Simulation summary

At the HSE level, interstitial C near the interface between nitrided SiO2 and the (11-20) face of 4H-SiC (0.9 Å into the 4H-SiC from interface 2, bonded to 1 O at charge +2, bonded to 1 N + 3 Si at charge -2) (remark: one site in one model; includes a wider rearrangement of the stack; this method missed its lab check; includes rebonding) shows a vertical transition level for charge -2 to -1 above the VBM of 4H-SiC of 1.71 eV, a reorganization energy in the final charge state, q = -2 → -1 of 1.35 eV and a configuration-coordinate difference ΔQ between the -1 and -2 charge states of 10.6 amu^½ Å.